[r2SCAN with semicore states] low-density non-crystalline InGaZnO4 (mass density 5.24 g/cm³), O atom (bonded to 3 In and 1 Zn at 2.01 to 2.29 Å), quenched sample no. 1, free of defects (remark: such values missed their lab check; a learned potential made the glass): quadrupole coupling C_Q of ¹⁷O = 2.03 MHz